Computed values

rhombohedral Bi3 Cu7 Sn6 (R-3m, No. 166)
functional: r2SCAN+rVV10
theoretical density: 9.04 g/cm³
formation energy with respect to competing phases: 53 meV atom⁻¹
cohesive energy of the solid: 3.54 eV/atom
density of states at the Fermi level: 0.37 per eV per atom

Zr4CAs (Cmc21)
functional: r2SCAN meta-GGA
bulk modulus B_0: 127 GPa

cubic Ni16 O32 Si7 Sn1 (P-43m, No. 215)
functional: r2SCAN+U
bulk modulus B_0: 217 GPa

DyCu4Al8 (I4/mmm)
functional: r2SCAN meta-GGA
enthalpy of formation: -0.34 eV/atom